Calculated properties

Formula & Space group & System & Theory & Remark & Result \\
\hline
CrPd₃Cu₃ & - & (0001)-oriented film, ~11 Å thick, indexed on the ordered crystal's axes & DFT (r2SCAN) & not the ground state & electronic density of states near the Fermi level (within about 0.2 eV) 0.619 states/eV per atom; spin polarization around the Fermi energy 61.46 %; maximum site-projected spin moment 3.646 μB \\
(001)-oriented CrRu₃ surface & Pmmn & thickness t = 13.8 Å & optB88-vdW & - & electronic density of states near the Fermi level (within about 0.2 eV) 0.974 states/eV per atom \\
(112̄0)-oriented theta-tantalum nitride surface & - & thickness t = 7.3 Å & optB88-vdW & - & electronic density of states near the Fermi level (within about 0.2 eV) 0.542 states/eV per atom \\
(100)-oriented HfRuPdGa surface & I4̄m2 & thickness t = 10.5 Å & DFT (PBEsol) & - & electronic density of states near the Fermi level (within about 0.2 eV) 0.531 states/eV per atom \\
(110)-oriented Sc₃AuGa₂ surface & P4/mmm & thickness t = 4.8 Å & DFT (PBEsol) & doubtful & electronic density of states near the Fermi level (within about 0.2 eV) 1.178 states/eV per atom \\
aluminum & - & (0001)-oriented film, approximately 14 Å thick & rMS-RPBEl & doubtful & electronic density of states near the Fermi level (within about 0.2 eV) 0.419 states/eV per atom \\
(101̄0)-oriented Ti₃Cu₄Si₂ surface & P6̄2m & thickness t = 10.5 Å & DFT (r2SCAN) & - & electronic density of states near the Fermi level (within about 0.2 eV) 0.584 states/eV per atom \\
(101̄0)-oriented PdNi₃ surface & R3̄m & thickness t = 4.4 Å & hybrid DFT (HSE06) & - & electronic density of states near the Fermi level (within about 0.2 eV) 0.251 states/eV per atom; spin polarization around the Fermi energy -13.48 %; maximum site-projected spin moment 1.272 μB \\
(001)-oriented Fe₄Zn₃ surface & I4/mmm & thickness t = 10.0 Å & DFT (r2SCAN) & - & electronic density of states near the Fermi level (within about 0.2 eV) 0.583 states/eV per atom; spin polarization around the Fermi energy -43.11 %; maximum site-projected spin moment 2.788 μB \\
V₄Cr & R3̄m & - & r²SCAN-L & - & electronic density of states near the Fermi level (within about 0.2 eV) 1.388 states/eV per atom \\
LaPdIn₂ & Cmcm & - & hybrid DFT (HSE06) & - & electronic density of states near the Fermi level (within about 0.2 eV) 0.604 states/eV per atom \\
MgPt5Al2 & I4/mmm & - & DFT (r2SCAN) & - & electronic density of states near the Fermi level (within about 0.2 eV) 0.292 states/eV per atom \\
(001)-oriented ZrGa₂Al₃ surface & C2/c & thickness t = 7.8 Å & DFT (r2SCAN) & - & electronic density of states near the Fermi level (within about 0.2 eV) 0.298 states/eV per atom \\
(110)-oriented Ti₃Pt₅ surface & P4/mmm & thickness t = 11.7 Å & hybrid DFT (HSE06) & - & electronic density of states near the Fermi level (within about 0.2 eV) 0.495 states/eV per atom \\
(112̄0)-oriented La₃Bi₂S surface & P3̄m1 & thickness t = 4.5 Å & r²SCAN+SOC & - & electronic density of states near the Fermi level (within about 0.2 eV) 0.476 states/eV per atom \\
(110)-oriented tetragonal cerium dicarbide surface & I4/mmm & thickness t = 7.9 Å & MS1 & doubtful: the average over energy may be far from the value at the Fermi level itself, and can even change the other way & electronic density of states near the Fermi level (within about 0.2 eV) 1.687 states/eV per atom \\
Ag3GaAl2 & Pmmn & (010) surface, 17.5 Å film & hybrid DFT (HSE06) & doubtful & electronic density of states near the Fermi level (within about 0.2 eV) 0.185 states/eV per atom \\
MgRuIn2 & Cmcm & (010) surface, 10.5 Å film & DFT (LDA) & - & electronic density of states near the Fermi level (within about 0.2 eV) 0.384 states/eV per atom \\
(010)-oriented V₄Pd surface & Fmmm & thickness t = 8.5 Å & vdW-DF & - & electronic density of states near the Fermi level (within about 0.2 eV) 1.168 states/eV per atom \\
(001)-oriented LaAu₄ surface & I4/mmm & thickness t = 9.7 Å & r²SCAN+SOC & - & electronic density of states near the Fermi level (within about 0.2 eV) 0.370 states/eV per atom \\
Ag₂Sn & - & (100)-oriented film, approximately 7 Å thick & DFT (r2SCAN) & - & electronic density of states near the Fermi level (within about 0.2 eV) 0.373 states/eV per atom \\
V2CS2 & P-3m1 & sheet, 3 layers & HSE06+D3(BJ) & - & electronic density of states near the Fermi level (within about 0.2 eV) 0.249 states/eV per atom \\
FePdNi₄ & C2/m & - & OFR2 & - & electronic density of states near the Fermi level (within about 0.2 eV) 0.840 states/eV per atom; spin polarization around the Fermi energy -65.14 %; maximum site-projected spin moment 2.940 μB \\
SrLaTeSe & R3m & - & hybrid DFT (HSE06) & - & electronic density of states near the Fermi level (within about 0.2 eV) 0.391 states/eV per atom; mean Fermi speed 5.976 10⁵ m/s \\